First-principles data

## Ga₃Lu [No. 221], (111) top surface, current in that plane and perpendicular to [10-1], single crystal with fully diffuse surfaces
r²SCAN + a Boltzmann size-effect model results
remark: not checked against measurements; its bulk resistivity comes from a calculation that missed its lab check
ρ(295 K) of a square wire, w = h = 5 nm: 30.8 μΩ-cm
ρ(295 K) of a square wire, w = h = 10 nm: 21.4 μΩ-cm
ρ(295 K) of a square wire, w = h = 20 nm: 16.8 μΩ-cm

## an isolated pair of neutral Zn and Sr atoms, lowest electronic state found
scalar-relativistic r²SCAN results
energy of the highest occupied orbital at an internuclear distance of 2 Å: -3.21 eV
energy of the highest occupied orbital at an internuclear distance of 2.2 Å: -3.15 eV
energy of the highest occupied orbital at an internuclear distance of 2.4 Å: -2.93 eV
energy of the highest occupied orbital at an internuclear distance of 2.6 Å: -2.74 eV
energy of the highest occupied orbital at an internuclear distance of 2.8 Å: -3.22 eV
energy of the highest occupied orbital at an internuclear distance of 3 Å: -3.28 eV

## diamond cubic Si [Fd-3m], interstitial H next to interstitial O, charge +1, Cs symmetry, local vibrational mode: the 3rd highest of 4, shared by the defect's O and H
HSE06 at r²SCAN's lattice results
ω_harm (64-site cell, 1 k-point): 1051 cm⁻¹

## atomic O adlayer on Si-terminated NiSi₂(111), 1.15 nm² cell
rev-vdW-DF2 results
remark: lies above a mixture of thinner and denser layers in rev-vdW-DF2
φ (coverage 2.6 nm⁻²): 5.40 eV
average Bader charge per adsorbate at a coverage of 2.6 nm⁻²: -1.43 e

## gaseous MoF4Cl2, name: dichlorotetrafluoromolybdenum
CCSD(T)//ωB97X-D3(BJ) results
remark: not checked against measurements
vertical ionization potential: 12.33 eV
IP_ad: 11.00 eV

## Cu2O(100) with 5.6 bridging OH per nm² (a model of copper's native oxide), reaction RuCpEt(CO)2 → Ru(C5H5)(CO)2* + Et* (RuCpEt(CO)2 = dicarbonyl(cyclopentadienyl)(ethyl)ruthenium), 1.43 nm² cell, gas at 10 Pa
transition-state theory on r²SCAN+rVV10 results
remark: this method missed its lab check on sticking probabilities; the path runs on past a lower product; the product can fall back, so it assumes a further step that takes 1 s; the saddle covers only part of the step; with estimated vibrations
log10 of the net turnover frequency in s⁻¹ at 150 °C, neglecting competing reactions: -17.7
log10 of the net turnover frequency in s⁻¹ at 250 °C, neglecting competing reactions: -17.2
log10 of the net turnover frequency in s⁻¹ at 350 °C, neglecting competing reactions: -16.8
log10 of the net turnover frequency in s⁻¹ at 450 °C, neglecting competing reactions: -16.5

## bare cubic TaN(100), distorted, C atom (in CHO2; bonded to H and 2 O) of reacted HCOOH (split into CHO2 (on Ta) and H (on N)), coverage 0.65 per nm²
RPBE ΔSCF on r²SCAN+rVV10 geometries results
remark: not checked against measurements; the thin slab distorts; the surface is metastable, as it has a lower form; the slab is probably too thin, so it may be 0.4 eV off; other products may be lower
vacuum-referenced C 1s BE shift (WF of the adsorbate-free surface added) from C coordinated to H and 2 O in HCOOH vapor: -4.92 eV

## GaInO₄Zn [No. 10], hafnium-vacancy pair (Hf_{In}–Vac_{Ga}), Ga and Zn ordered in rows, charge -2, on the In site with 6 O at 2.15 to 2.21 Å
DFT-r2SCAN results
O Bader charge (one atom, 1.3 Å from the defect center): -1.24 e
O Bader charge (one atom, 1.5 Å from the defect center): -1.29 e
O Bader charge (one atom, 2.7 Å from the defect center): -1.31 e
O Bader charge (one atom, 2.8 Å from the defect center): -1.32 e
Zn Bader charge (one atom, 2.9 Å from the defect center): 1.33 e
Ga Bader charge (one atom, 2.9 Å from the defect center): 1.92 e

## Al(CH₃)₂Cl on the (111) surface of rhodium
detailed balance with unit sticking on rev-vdW-DF2 results
remark: this method missed its lab check on binding energies; some starts fell apart, so it may be short-lived
log10 k_des (s⁻¹) at 200 °C: -2.5
log10 k_des (s⁻¹) at 300 °C: 1.1
log10 k_des (s⁻¹) at 400 °C: 3.5

## Pca2₁ Hf₀.₅Zr₀.₅O₂ with 6.25% Ge on the cation sites, (001) film at -1% biaxial strain, one quasi-random Hf15Zr15Ge2O64 cell
DFT-r2SCAN results
remark: not checked against measurements
a-axis lattice parameter: 5.249 Å
b lattice parameter: 4.978 Å
lattice parameter c: 5.094 Å

## 4H-SiC [P63mc], Mg on Si's site next to a vacancy of Si, 4H polytype, charge +1, spin 3/2, on the quasi-cubic site of Si and the quasi-cubic site of Si, about C1 symmetry, nucleus: C with 3 Si at 1.84 to 1.86 Å, with the most spin, mean of 2 alike
DFT-HSE06 results
remark: a state with opposed spins is lower; the ground state is unsure
principal ¹³C hyperfine coupling constant of smallest magnitude: 14.9 MHz
A(¹³C) principal value (second largest in magnitude): 15.2 MHz
¹³C hyperfine tensor eigenvalue with the largest absolute value: 77.9 MHz
core-polarization contribution to the ¹³C isotropic hyperfine coupling constant: -24.0 MHz

## a free-standing (001) film of 6 cation layers cut from polar orthorhombic (Pca21) Hf0.5Zr0.5O2, polar axis c, Hf and Zr in alternate planes, with 1 × (O replaced by 2 F) on each face per 26 Å² cell, faces named by its polarization as cut
LDA on r²SCAN+rVV10 geometries results
remark: not checked against measurements
total energy of the corresponding bulk phase relative to the bulk m-phase (P21/c): 43.9 meV per cation

## hexagonal MoS₂ (2H, P63/mmc) with 6.25% N occupancy of the S site (2.3×10²¹ N atoms/cm³), bulk layered crystal, periodic array of neutral dopants, at the undoped r2SCAN+rVV10 lattice, no spin-orbit coupling
LAK on r²SCAN+rVV10 geometries results
remark: not checked against measurements; its carriers are neither clearly free nor bound; the valence band edge is ill-defined
doping-induced shift of the lowest sublevel of the split valence band edge: -0.455 eV
weight of the lowest split VBM level in the spectral function: 48 %
energy shift upon doping of the second-lowest component of the split valence band maximum: 0.801 eV
spectral weight carried by the second-lowest component of the split valence band maximum: 44 %

## TiN (100), bare, (1-ethyl-1,4-cyclohexadiene)(ethylbenzene)ruthenium adsorbed on a full inhibitor layer of bis(dimethylamino)dimethylsilane (bound by SiMe2(NMe2)2 → SiC4H12N* + C2H6N*; 1.1 per nm²), 1.78 nm² cell
optB88-vdW//r²SCAN+rVV10 results
remark: not checked against measurements; its electronic state is in doubt
energy of molecular adsorption, with negative values meaning bound: -0.97 eV

## NbSi2 [P6222], free-standing 0.45 nm diameter [10-10] nanowire, 9 atoms per repeat, as Nb3Si6
DFT-r2SCAN results
remark: this method missed its lab check on elements' work functions; partly reconstructed from the ideal cut
work function Φ: 4.58 eV

## HN(CH3)2 adsorbed on Si/Ti-terminated C54-TiSi2(131) (axes a < b < c)
detailed balance with unit sticking on rev-vdW-DF2 results
remark: this method missed its lab check on binding energies
log10 k_des (s⁻¹) at 200 °C: -0.4
log10 k_des (s⁻¹) at 300 °C: 2.5
log10 k_des (s⁻¹) at 400 °C: 4.5

## amorphous Ga-Zn-O with Ga:Zn = 1:2, defect-free, quenched sample 1
LAK ΔSCF on r²SCAN geometries results
remark: such values missed their lab check; a learned potential made the glass
shift in the mean binding-energy separation (O 1s minus Ga 2p) with respect to crystalline β-Ga₂O₃: -0.10 eV
change in the mean O 1s − Zn 2p binding energy difference relative to crystalline ZnO: -0.18 eV

## gaseous Si(NH2), name: amidosilicon
PBE0-D3(BJ)//ωB97X-D3(BJ) results
remark: not checked against measurements; a ground state's spin is unsure; the ion is at best metastable
adiabatic electron affinity Eea: 0.10 eV
vertical detachment energy of the anion: 0.38 eV

## gas-phase dissociative electron attachment e⁻ + GaH2Me → GaHMe⁻ + H
PBE0-D3(BJ)//ωB97X-D3(BJ) results
remark: not checked against measurements
thermochemical threshold Eth(0 K): 2.33 eV

## dissociation step cyclo[C(CH₃)(SiI₃)CHCHCHCH]_ads → CpMe_ads + SiI₃_ads on the PtSi(011) slab terminated by Si (bulk cell axes b < a < c)
harmonic transition-state theory on RPBE//rev-vdW-DF2 results
log10 k_fwd (s⁻¹) at 200 °C: 5.5
log10 k_fwd (s⁻¹) at 300 °C: 7.1
log10 k_fwd (s⁻¹) at 400 °C: 8.2
log10 of the reactive uptake coefficient per gas-surface collision at T = 300 °C: -10.2

## non-crystalline HfF₄, ligand transfer F* + SiCl4 → Cl* + SiFCl3, which hands Cl to a top Hf atom (originally bonded to 6 F), 1.39 nm² cell
transition-state theory on HSE06-D3(BJ)//r²SCAN+rVV10 results
remark: r2SCAN+rVV10 missed its lab check on barriers; one site of one small amorphous model
base-10 logarithm of the forward rate per unoccupied site in s⁻¹, from the gas at 1 Torr, 150 °C: -2.4
base-10 logarithm of the forward rate per unoccupied site in s⁻¹, from the gas at 1 Torr, 250 °C: -1.9
base-10 logarithm of the forward rate per unoccupied site in s⁻¹, from the gas at 1 Torr, 350 °C: -1.6
log10(k/s⁻¹) from the adsorbed state at 150 °C: 2.4
log10(k/s⁻¹) from the adsorbed state at 250 °C: 4.1
log10(k/s⁻¹) from the adsorbed state at 350 °C: 5.2

## BPSG dielectric containing three boron and two phosphorus atoms per 14 silicon atoms (represented by Si₂₈B₆P₄O₇₅), reaction B-O + HF → B-F + H-O of one molecule with one B-O bond, at one 1.35 Å bond picked for a low product, with the attacked B bonded to 3 O, and the leaving O to 1 B and 1 Si at an angle of 134° to the bond
r²SCAN on r²SCAN+rVV10 geometries results
remark: the same calculation in r2SCAN+rVV10 missed its lab check on reaction energies; the glass is a bond-switching model; the attacked bond doesn't fully break
ΔE_rxn (vs. free molecule + empty glass, negative = favourable): -1.00 eV

## O vacancy in the vicinity of the a-InGaZn₄O₇/a-Al₂O₃ interface, 5.0 Å into the amorphous InGaZn4O7 from interface 2, at a site bonded to 1 Ga + 3 In + 1 Zn
TASK results
remark: one site in one model; the glass itself may hold the carrier; not converged with the cell's size; a lower structure may be missing; the same calculation in HSE06 missed its lab check
(+2/0) charge transition level above the a-InGaZn₄O₇ VBM: 1.55 eV

## amorphous Ga-Zn oxide (Ga:Zn = 1:5), Zn atom (neighbours O at 1.92, 1.97 and 2.00 Å; H at 1.67 Å; nearest metal Zn at 2.97 Å; 1.67 Å from the defect) at an O vacancy holding one H (charge +1; as H on metal; the missing O was bonded to 4 Zn; nearest metals Zn at 1.7 Å, Zn at 2.1 Å, Zn at 2.8 Å, Zn at 3.2 Å and Zn at 3.6 Å)
DFT-r2SCAN results
remark: such values missed their lab check; a learned potential made the glass; includes a lasting rearrangement of the glass
⁶⁷Zn quadrupole coupling constant (C_Q): 11.0 MHz
asymmetry parameter η of the electric field gradient tensor: 0.67

## elementary step Ni(C₂H₅)Cl* → NiCl* + C₂H₅* on NiAl(110) with mixed Al/Ni termination
RPBE//rev-vdW-DF2 results
Ea from the adsorbed reactant: 0.71 eV

## the gas-phase silylation Ir(MeCp)(chd) + SiH4 → Ir(SiH3)(chd) + MeCpH, MeCpH: 1-methylcyclopentadiene, chd: 1,3-cyclohexadiene
ωB97M-V//ωB97X-D3(BJ) results
remark: not checked against measurements
ΔrH(298 K): 213.1 kJ mol⁻¹
Gibbs free energy of reaction at 100 °C and 1 bar: 191.6 kJ mol⁻¹
Gibbs free energy of reaction at 200 °C and 1 bar: 185.8 kJ mol⁻¹
Gibbs free energy of reaction at 300 °C and 1 bar: 180.0 kJ mol⁻¹
Gibbs free energy of reaction at 400 °C and 1 bar: 174.2 kJ mol⁻¹

## loss of one H atom from adsorbed AlHI to the Cu(111) surface, leaving AlI* and H*
harmonic transition-state theory on r²SCAN+rVV10//rev-vdW-DF2 results
remark: the same calculation in rev-vdW-DF2 missed its lab check on barriers; an adsorbate has partly split
log10 k_fwd (s⁻¹) at 200 °C: 9.7
log10 k_fwd (s⁻¹) at 300 °C: 10.2
log10 k_fwd (s⁻¹) at 400 °C: 10.6

## bond-breaking step that turns adsorbed Al(CH₃)Cl₂ into adsorbed Al(CH₃)Cl plus chlorine adatom on Al/Sc-terminated Al₃Sc(111)
rev-vdW-DF2 results
remark: this method puts whole depositions too far uphill
reaction energy at infinite separation of the adsorbed species: -0.22 eV

## Al(C₂H₅)₃* dissociation into Al(C₂H₅)₂* and C₂H₅* on the Al-terminated θ-CuAl₂(001) surface
harmonic transition-state theory on rev-vdW-DF2 results
remark: this method missed its lab check on barriers; the saddle has no imaginary mode on a rigid slab
log10 k_fwd (s⁻¹) at 200 °C: 9.9
log10 k_fwd (s⁻¹) at 300 °C: 10.2
log10 k_fwd (s⁻¹) at 400 °C: 10.4
log10 of the reverse rate coefficient in s⁻¹ per surface site at 300 °C, for unit coverages of the reacting species: 8.7
log10 of the reactive uptake coefficient per gas-surface collision at T = 300 °C: 0.0

## reaction Ni(iPr-dad)* + O* → Ni(CH3CH(CH3)NCHCHNC(CH3)CH3)* + OH* on Ni(111), iPr-dad: 1,4-diisopropyl-1,4-diazabutadiene
RPBE//rev-vdW-DF2 results
remark: this method puts whole depositions too far uphill
reaction energy at infinite separation of the adsorbed species: 0.26 eV

## the gas-phase ion-pair formation e⁻ + MoO(OH) → Mo(OH)⁺ + O⁻ + e⁻
PBE0-D3(BJ)//ωB97X-D3(BJ) results
remark: not checked against measurements
thermochemical threshold Eth(0 K): 12.60 eV

## amorphous Al₂O₃ surface bearing 7.2 OH groups per nm², reaction O-H* + MoO2Cl2 → O-MoO2Cl* + HCl at a full inhibitor layer of CF3C2H4SH (bound by CF3C2H4SH + OH* → C3H4SF3* + H2O; 2.7 per nm²), 1.11 nm² cell
ωB97M-V//r²SCAN+rVV10 results
remark: not checked against measurements; one patch of a glass that a learned potential made; the separated products may be too high; the slab has a lower form
ΔE, separated reactants → separated products: -0.42 eV